Simulation summary

substitutional Sn at the Si site 2.1 Å below the Sc-terminated ScSi(010) surface (axis convention c < a < b) was studied in BEEF-vdW on rescaled rev-vdW-DF2 geometries (remark: the same calculation in rev-vdW-DF2 missed its lab check on pure metals; reference state: run without spin, though it may be magnetic), where its energy change on moving the impurity to this site from an equivalent site 5.4 Å below the surface equals -0.08 eV.
Ir substituting for one Si atom at a depth of 3.0 Å in Co/Si-terminated CoSi(100) was studied in BEEF-vdW on rescaled rev-vdW-DF2 geometries (remark: the same calculation in rev-vdW-DF2 missed its lab check on pure metals), where its energy change on moving the impurity to this site from an equivalent site 4.4 Å below the surface equals -0.10 eV.
Rh in place of one Ni atom 1.4 Å below the Al-terminated NiAl(100) surface was studied in r2SCAN+rVV10 on rescaled rev-vdW-DF2 geometries (remark: the same calculation in rev-vdW-DF2 missed its lab check on pure metals), where its energy change on moving the impurity to this site from an equivalent site 4.3 Å below the surface equals -0.07 eV.
Substitutional Cr solute on the Re site at the (0001) deformation fault (I2) in Re in No. 194 was studied in PBEsol on r2SCAN geometries (remark: not checked against measurements; this method finds another magnetic state), where its segregation energy at the site closest to the fault plane (negative = bound) equals -0.202 eV.
Ni substituting for Ru at the (112) antiphase boundary in RuAl in No. 221 (shift vector 1/2[11-1], laterally offset from the ideal fault structure) was studied in PBEsol on r2SCAN geometries (remark: not checked against measurements), where its segregation energy to the near-fault site favored by r2SCAN, though not by this method, with negative values indicating binding equals 0.247 eV.
S in place of one Ta atom 0.6 Å below the N-terminated ε-TaN(10-11) surface (S relaxes off the site) was studied in BEEF-vdW on rescaled rev-vdW-DF2 geometries (remark: the same calculation in rev-vdW-DF2 missed its lab check on pure metals; metastable, as the impurity lies over 1 eV lower away from the site; reference state: metastable, as a structure with a displaced host atom lies over 1 eV lower), where its energy change on moving the impurity to this site from an equivalent site 3.7 Å below the surface equals -6.27 eV.
Chromium on a niobium site at a coherent twin boundary (CTB) on (112) in Nb in No. 229 (laterally displaced from the ideal structure) was studied in PBEsol on r2SCAN geometries (remark: not checked against measurements; the reference site may not be converged; this method finds another magnetic state), where its segregation energy at the site closest to the fault plane (negative = bound) equals 0.026 eV.
As substituting for one Ti atom 4.2 Å beneath the Si-terminated (021) surface of C49-TiSi2 (a < c < b setting) was studied in BEEF-vdW on rescaled rev-vdW-DF2 geometries (remark: the same calculation in rev-vdW-DF2 missed its lab check on pure metals; the real surface would probably be partly covered by its own adatoms; reference state: metastable, as a structure with a displaced host atom lies lower), where its energy change on moving the impurity to this site from an equivalent site 4.5 Å below the surface equals 0.17 eV.
Within HSE06 on r2SCAN geometries, C-site Bi at the (111) ISF in C in No. 227 (q = 0, impurity together with the carrier it contributes, as at high dopant concentration) (remark: not checked against measurements) is found to have a segregation energy at the site closest to the fault plane (negative = bound) of -1.139 eV.
F interstitial at the (0001) I2 stacking fault in Hf in No. 194 was studied in RPBE on r2SCAN geometries (remark: not checked against measurements), where its segregation energy at the lowest-energy site in the fault (negative = bound) equals -0.167 eV.
Nitrogen on a silicon site at a coherent twin boundary (CTB) on (111) in Si in No. 227 (q = 0, impurity together with the carrier it contributes, as at high dopant concentration) was studied in HSE06 on r2SCAN geometries (remark: not checked against measurements), where its segregation energy at the site closest to the fault plane (negative = bound) equals 0.003 eV and its segregation energy at the lowest-energy site near the fault (negative = bound) equals -0.070 eV.
Interstitial F at the intrinsic stacking fault on (111) in Au in Fm-3m was studied in PBEsol on rescaled r2SCAN geometries (VASP) (remark: not checked against measurements), where its segregation energy at the lowest-energy site in the fault (negative = bound) equals 0.002 eV.